When Al(CH3)2Cl adsorbed on Al/Ni-terminated NiAl(110) precovered with 1.2 iPr-amd per nm² (1.64 nm² cell, iPr-amd: N,N'-diisopropylacetamidinate) is calculated with rev-vdW-DF2, the shortest Al-Ni distance (adsorbate Al, surface Ni) is 2.52 angstrom, the shortest Al-Al bond length at the adsorbate/surface interface is 3.08 angstrom, the shortest Cl-Al distance (adsorbate Cl, surface Al) is 2.46 angstrom, the maximum Al-C bond length within the adsorbate is 2.00 angstrom and the d(Al–Cl) in the adsorbate is 2.38 angstrom.